First-principles data

We ran rev-vdW-DF2 on ordered InSe₀.₅S₀.₅ in P-6m2, no. 187 and found that its hole mass (harmonic mean over directions) is 0.145 m_e.

We ran revPBE+D3(BJ) on Ca₄NSbBr₂ in I-4m2, no. 119 (at a pressure of 2 GPa) (remark: doubtful) and found that its hole mass (harmonic mean over directions) is 0.869 m_e.

We ran DFT-PBEsol on SnZnSi₂O₆ in C2/c, no. 15 (+0.75% (100) biaxial strain) (remark: doubtful) and found that its hole mass (harmonic mean over directions) is 4.150 m_e.

We ran DFT (r2SCAN) on GaAlAsP in Cm, no. 8 (-1.5% uniaxial strain parallel to [100]) and found that its hole mass (harmonic mean over directions) is 0.254 m_e, its energy relative to the unstrained cell is 1.998 meV/atom and its uniaxial stress, positive in tension is -1.971 GPa.